Computed values

TASK predicts that a vacant N site near the interface of Si$_3$N$_4$ on both polar faces of Al$_{0.25}$Ga$_{0.75}$N (4.0 Å deep in a-Si$_3$N$_4$ on N-face Al$_{0.25}$Ga$_{0.75}$N (000$\bar{1}$), interface 2, 3 Si neighbours) (remark: one site in one model; a metastable level in HSE06; the defect moves or rebonds away from this site; the same calculation in HSE06 missed its lab check) has a transition level above valence band of Al0.25Ga0.75N (0/-1) of 2.29 eV.